[r2SCAN+D3(BJ)] ZrTeSe4 (space group P2/m): median ħω of optical transitions = 2.727 eV
[DFT-PBEsol] Na6S2O9 (space group I4/mmm): median ħω of optical transitions = 11.07 eV
[DFT-HSE06] NbScO4 (space group Cmcm): median ħω of optical transitions = 9.814 eV
[DFT-HSE06] Y4N2STe2 (space group C2/m): median ħω of optical transitions = 5.723 eV
[MS-B86bl] SiN (space group Pnnm): median ħω of optical transitions = 8.262 eV
[MGGAC] Ru2OsP12 (space group P1): median ħω of optical transitions = 4.999 eV
[M11] TiAg2K2S4 (space group P1): median ħω of optical transitions = 11.57 eV
[DFT-PBEsol] Al2SeSTe (space group Cc): median ħω of optical transitions = 5.214 eV